Calculated properties

Be3PoTe2 [Cmc2_1, No. 36] was studied in r2SCAN+rVV10, where its V/N equals 23.3 Å³/atom.